{"compound": "intermetallic TiIrRhGa", "space_group": "I-4m2", "system": "neutral point defect Va_Ga, 32-atom cell, from the pure elements", "method": "PBEsol", "E_form [eV]": 3.02}
{"compound": "intermetallic BaZn₂Al", "space_group": "R3m", "system": "neutral point defect Va_Ba, 32-atom cell, from the pure elements", "method": "PET-MAD-S 1.6 (machine-learned potential)", "E_form [eV]": 2.48}
{"compound": "intermetallic SrPtZn", "space_group": "P4/nmm", "system": "neutral point defect Sr_Zn, 24-atom cell, from the pure elements", "method": "LDA", "remark": "doubtful: it includes the strain energy of another functional's geometry", "E_form [eV]": 0.32}
{"compound": "barium hydride nitride (Ba₂NH)", "space_group": "R3m", "system": "neutral point defect Va_H, 28-atom cell, from the pure elements", "method": "PBEsol", "E_form [eV]": 0.96}
{"compound": "Al₇P₂As₅", "space_group": "Imm2", "system": "neutral point defect Va_As (site 3 of 3), 28-atom cell, from the pure elements", "method": "LDA", "remark": "doubtful: it includes the strain energy of another functional's geometry", "E_form [eV]": 4.12}
{"compound": "Ta2Mo3S10", "system": "neutral S-on-Mo antisite (site 3 of 3) in a sheet, 30-atom cell, from the pure elements", "method": "HSE06", "remark": "doubtful: it includes the strain energy of another functional's geometry", "E_form [eV]": 5.65}
{"compound": "rhodium nickel sulfide (Rh₅NiS₈)", "space_group": "I-4m2", "system": "neutral point defect Va_Rh (4-fold site), 28-atom cell, from the pure elements", "method": "rSCAN", "remark": "doubtful: it includes the strain energy of another functional's geometry", "E_form [eV]": 1.46}
{"compound": "strontium niobium oxide (SrNb₅O₈)", "space_group": "P4/m", "system": "neutral point defect Va_O (site 1 of 2), 28-atom cell, from the pure elements", "method": "HSE06", "remark": "doubtful: it includes the strain energy of another functional's geometry", "E_form [eV]": 6.38}